Computed values

Formula	System	Functional	Remark	Result
Ru substituting for Si at the coherent interface of C54 TiSi2(001) with O-terminated α-quartz SiO2(0001)	one solute atom per 0.59 nm², matched at 1:1 surface cells, rotated by 0.1°, SiO2 strained by -2.9% and -3.4%, with a the shortest axis and c the longest	DFT (r2SCAN)	not checked against measurements; an idealized interface, with no sites tried inside the SiO2; may depend strongly on the coverage; the host has moments that may be an artifact; the conductor would break within itself first; the fracture surfaces are metastable; the bare oxygen-rich face may have a lower form	free-surface segregation energy from a substitutional site in bulk TiSi2 (negative if bound) (solute on the TiSi2 fracture surface) -2.21 eV
zinc-blende-type BeO alloyed with Mg at a cation fraction of 33.3%	stress-free, one quasi-random Be32Mg16O48 cell	DFT (PBEsol)	not checked against measurements	lattice constant a 4.056 Å